DFT results

We ran r2SCAN+rVV10 on C14H10ClNO3S [P-1] and found that its main component Vzz of the EFG tensor at N is -9.36 ×10²¹ V/m², its asymmetry parameter of the electric field gradient at N is 0.17, its abs(CQ) for N is 4.63 MHz, its highest NQR transition frequency for N is 3.67 MHz, its main component Vzz of the EFG tensor at S is 6.00 ×10²¹ V/m² and its asymmetry parameter of the electric field gradient at S is 0.14.